{"formula": "cubic CdTe", "case": "Te interstitial, charge 0, atom: Te with 1 Te at 2.75 Å and 2 Cd at 2.77 to 2.87 Å, part of the defect", "xc": "HSE06 ΔSCF on r2SCAN geometries", "remark": "such values missed their lab check, which had only other elements", "core-level Te 3d binding-energy shift (relative to the perfect crystal) [eV]": -0.21}